formula & symmetry & system & functional & remark & result \\
\hline
Ga2SiGeO6 & P31m & pressurized to 6 GPa & mBEEF & - & hole mass (harmonic mean over directions) 0.994 m_e \\
Ba2SrSn3O9 & P4/mmm & - & PBEsol & doubtful & hole mass (harmonic mean over directions) 1.090 m_e \\
PbSnMgTe3 & C2/m & C2 order with 57% unlike pairs & PBEsol & - & hole mass (harmonic mean over directions) 0.127 m_e \\
C6H9N5Pd & P-1 & pressurized to 8 GPa & r²SCAN+rVV10 & doubtful & hole mass (harmonic mean over directions) 2.052 m_e \\
S & C2/c & under biaxial strain of -1.5% in the (100) plane & rev-vdW-DF2 & - & hole mass (harmonic mean over directions) 2.051 m_e; energy relative to the unstrained cell 0.651 meV/atom; mean in-plane stress, positive in tension -0.232 GPa \\
CsBaP & P4/nmm & - & LDA & - & hole mass (harmonic mean over directions) 0.853 m_e; shear modulus (Hill average) 5.92 GPa; Young's modulus (Hill average) 16.02 GPa; elastic constant C11 30.35 GPa; elastic constant C12 6.32 GPa \\
ZrSnSe2S2 & P-4 & under biaxial strain of +0.8% in the (110) plane & r2SCAN & doubtful & hole mass (harmonic mean over directions) 1.579 m_e \\
Li2Ba2AsBi & P-6m2 & on the lattice of Li2Ba2SbBi & WC & - & hole mass (harmonic mean over directions) 0.196 m_e \\
C2N2Se3 & Pnma & - & MS-PBEl & - & hole mass (harmonic mean over directions) 1.355 m_e \\
Ca3HfGeO7 & I4mm & - & vdW-DF-cx & - & hole mass (harmonic mean over directions) 1.323 m_e \\
C6H14O5 & C2 & - & r²SCAN+rVV10 & doubtful & hole mass (harmonic mean over directions) 2.393 m_e \\
CaSnAs2O8 & C2/m & - & SCAN & doubtful & hole mass (harmonic mean over directions) 2.123 m_e \\
ordered NaSe0.5S0.5 & P6_3mc & under biaxial strain of +1.6% in the (10-10) plane & GLLB-SC & - & hole mass (harmonic mean over directions) 1.055 m_e \\
Ag2ZnSiSe2Te2 & C2 & at the lattice parameters of Ag2CdSiSe2Te2 & r2SCAN & - & hole mass (harmonic mean over directions) 0.235 m_e \\
C10H4Cl2N4Te4 & P21/c & - & r²SCAN+D3(BJ) & - & hole mass (harmonic mean over directions) 1.169 m_e \\
MoH3F3 & R3m & at 8 GPa & LDA & - & hole mass (harmonic mean over directions) 1.452 m_e \\